Calculations on the reaction RhO(EtCp)* → RhO* + (EtCp)* on Rh(100) with harmonic transition-state theory on r²SCAN+rVV10//rev-vdW-DF2 (remark: the same calculation in rev-vdW-DF2 missed its lab check on barriers; further bonds break past the saddle) yield a log10(k_rev/s⁻¹) at 300 °C, per site at unit coverages of 5.4.